Computed values

According to rev-vdW-DF2, solid Zr(C17H16)(Me)2 (C17H16 has SMILES CC(C)(c1ccc[cH-]1)c1cc[c-]2ccccc12) (molecular crystal, space group P-1, 2 formula units per primitive cell) has a density of 1.507 g/cm³. According to harmonic transition-state theory on r2SCAN+rVV10//rev-vdW-DF2, the dissociation step C2_ads → 2 C$_{ads}$ on Pt(111) (remark: the same calculation in rev-vdW-DF2 missed its lab check on barriers; no saddle, as the path falls straight to the products) has a log10 of the forward rate constant in s⁻¹ (200 °C) of 12.4, a log10 of the forward rate constant in s⁻¹ (300 °C) of 12.4, a log10 of the forward rate constant in s⁻¹ (400 °C) of 12.4 and a log10 of the backward rate constant in s⁻¹ (300 °C, per site at unit coverages) of 0.3.